Calculated properties

| compound | symmetry | case | method | remark | result |
|---|---|---|---|---|---|
| BaAl2O4 | P6322 | +2.4% uniaxial strain along [0001], other dimensions held | MS2 | doubtful | hole effective mass (harmonic mean over directions) 2.053 m_0 |
| Mg2La3LuO8 | Amm2 | - | r2SCAN | doubtful | hole effective mass (harmonic mean over directions) 1.925 m_0 |
| YIn2Ga2P5 | Immm | - | PBEsol | - | DOS near EF (about ±0.2 eV) 0.479 states/eV per atom |
| MnAlB | C2/m | +3.6% biaxial strain in the (001) plane | PET-OMat-S (machine-learned potential) | - | volume per atom 11 Å³ per atom |
| CIN | Pmmn | - | rVV10 | - | lowest zone-center optical phonon frequency (negative if imaginary) 45.59 cm⁻¹ |
| Y6Te2S | C2/m | on the lattice of In6Te2S | MS0 | - | DOS near EF (about ±0.2 eV) 0.829 states/eV per atom |
| wurtzite-derived Mg2PN3 | - | +2.4% uniaxial strain along [010], other dimensions held | HSE06 | - | mean distance to the closest neighbouring atom 1.784 Å; smallest first-neighbour distance of phosphorus 1.618 Å; maximum first-shell bond length around phosphorus 1.688 Å |
| RuAuCd2In2 | P4/mmm | - | HSE06 | - | calculated energy band gap 0.0 eV |